interstitial H near the interface of SiO2 on Si(111), 5.3 Å into the amorphous SiO2 from interface 2, bonded to 1 O at charge +1, bonded to 1 Si at charge -1 | r²SCAN (remark: one site in one model; the same calculation in HSE06 missed its lab check) | effective correlation energy U_eff at charge state 0 -0.68 eV
gas-phase dissociative ionization e⁻ + HfCl4(PMe3) → HfCl4⁺ + PMe3 + 2 e⁻ | r²SCAN-D4//ωB97X-D3(BJ) (remark: not checked against measurements) | 0 K thermochemical threshold energy 12.24 eV
the gas-phase oxidative addition Ir(acac)(CO) + CH3CH2I → Ir(C2H5)(acac)I(CO), acac: acetylacetonate | ωB97X-D3(BJ) | separation in the product of the carbon and iodine atoms whose bond was cleaved 3.44 angstrom | MBO of the broken C–I bond in the product 0.04 | r(Ir–C) for the bond formed in the product 2.05 angstrom | Mayer bond order (MBO) of the newly formed Ir–C bond in the product 0.98 | r(Ir–I) for the bond formed in the product 2.59 angstrom | Mayer bond order (MBO) of the newly formed Ir–I bond in the product 0.90
β-Si3N4(0001) with 6.0 OH and 6.0 NH per nm², MoO2Cl2 adsorbed on a full inhibitor layer of bis(dimethylamino)dimethylsilane (bound by SiMe2(NMe2)2 + H* → SiC4H12N* + C2H7N; 2.0 per nm²), less one molecule per cell,, 1.50 nm² cell, gas at 10 Pa | transition-state theory on optB88-vdW//r²SCAN+rVV10 (remark: not checked against measurements; the slab has a lower form; with estimated vibrations) | log10(equilibrium coverage) of the molecularly adsorbed species at 400 °C, as a fraction of sites and with reactions neglected -5.7
hydroxylated α-Al₂O₃(0001) termination with 15.3 μ-OH/nm², C atom (bonded to 3 H and Al) of intact adsorbed AlMeCl2, coverage 0.73 per nm² | r²SCAN on r²SCAN+rVV10 geometries | ground-state Bader charge of C -0.71 e | Bader charge on core-ionised C, counting the hole's positive charge -1.38 e | number of electrons gained by the adsorbate on core-hole formation from Bader analysis, which overestimates the charge transfer 0.09
the aqueous equilibrium [Mg(H2O)6]²⁺ + F⁻ ⇌ [MgF(H2O)5]⁺ + H2O | r²SCAN-D4/SMD//B3LYP-D4 with no outer waters (remark: the same calculation in ωB97M-V/SMD missed its lab check; the method's mean absolute error on like measurements is 8.8 log units) | log10 of the association constant at 25 °C 14.8
Ge (germanium), substitutional P dopant adjacent to O at an interstitial site (P_Ge–Oᵢ), in its lowest form at each charge | HSE06 | ΔE_f (q = +1, E_F = E_VBM) at a hydrostatic volume change ΔV/V_0 = -1.5% 69 meV | ΔE_f (q = +1, E_F = E_VBM) at a hydrostatic volume change ΔV/V_0 = +1.5% -67 meV | strain-induced change in formation energy of the defect in charge state +1 with the Fermi level at the valence band maximum, most favourable orientation, (001) biaxial strain of -2% 211 meV | strain-induced change in formation energy of the defect in charge state +1 with the Fermi level at the valence band maximum, most favourable orientation, (001) biaxial strain of +2% 51 meV | E_form(ε = -1%) − E_form(ε = 0), uniaxial σ ∥ [110], q = +1, E_F = E_V, lowest-energy orientation 50 meV | E_form(ε = +1%) − E_form(ε = 0), uniaxial σ ∥ [110], q = +1, E_F = E_V, lowest-energy orientation -35 meV
4H-SiC [P63mc], Mg on C's site, 4H polytype, quasi-cubic (k) C site, neutral, Mg relaxed off the site, like an interstitial beside a vacancy, 1e20 defects/cm³ | PBEsol (partly with r²SCAN force constants) + T-matrix and Boltzmann transport (remark: the same calculation in r2SCAN missed its lab check; from a small supercell, whose images affect the defect strongly) | lattice thermal conductivity perpendicular to the c axis at 300 K 148 W/(m·K) | lattice contribution to the thermal conductivity in the c direction at 300 K 137 W/(m·K)
alpha-quartz SiO2 [P3221], C on O's site next to P on Si's site, charge 0, spin 1/2, about C1 symmetry, nucleus: O with 2 Si at 1.61 to 1.63 Å, 2.81 Å from the atom with the most spin | r²SCAN on HSE06 geometries | ¹⁷O quadrupole coupling constant -4.93 MHz | spin-up minus spin-down electron count in the atom's Voronoi cell 0.027 electrons
InGaZnO₄ (IGZO) [P2/m, no. 10], F at an interstitial site (Fᵢ), with its cations ordered, net spin 1 μB at charge 0 and 0 μB at charge -1 | r²SCAN (remark: this method missed its lab check) | (-/0) thermodynamic transition level above the valence band edge 0.14 eV | (-/0) thermodynamic transition level below the conduction band edge 1.65 eV
gaseous CrOCl2⁺, doublet, cation of: dichlorooxochromium | ωB97X-D3(BJ) | harmonic wavenumber of normal mode 1 of 6 in order of increasing frequency 114 cm^-1 | harmonic wavenumber of normal mode 2 of 6 in order of increasing frequency 190 cm^-1 | harmonic wavenumber of normal mode 3 of 6 in order of increasing frequency 278 cm^-1 | harmonic wavenumber of normal mode 4 of 6 in order of increasing frequency 503 cm^-1 | harmonic wavenumber of normal mode 5 of 6 in order of increasing frequency 596 cm^-1 | harmonic wavenumber of normal mode 6 of 6 in order of increasing frequency 1206 cm^-1
bare W(110) slab, HfCl4 adsorbed on a full inhibitor layer of dichlorodimethylsilane (bound by SiMe2Cl2 → SiC2H6* + 2 Cl*; 2.0 per nm²), 1.48 nm² cell | r²SCAN+rVV10 (remark: not checked against measurements; the inhibitors move aside, over an unknown barrier) | ΔE_ads for the molecularly adsorbed state (negative = stable) -1.15 eV